Calculated properties

LiGeBiSe3 [Pm, #6] by r2SCAN => relative energy vs. the P3m1 ordering with 33% heteroatomic pairs 15.36 meV/atom